DFT results

formula & symmetry & theory & result \\
\hline
NiAs & P-6m2 & r²SCAN & Ni 3d orbital occupancy per atom 8.8; Ni 3d-band center vs. E_F (occupied states) -2.38 eV; As 4s orbital occupancy per atom 1.7; As 4s-band center vs. E_F (occupied states) -11.83 eV; As 4p orbital occupancy per atom 3.6; As 4p-band center vs. E_F (occupied states) -4.55 eV \\
SrPdGeSi2 & No. 107 & r²SCAN & shear modulus of elasticity 41.7 GPa; elastic modulus 108 GPa; Poisson coefficient 0.29; mass density 5.55 g cm⁻³; modulus of hydrostatic compression 86.7 GPa; A^U 0.18 \\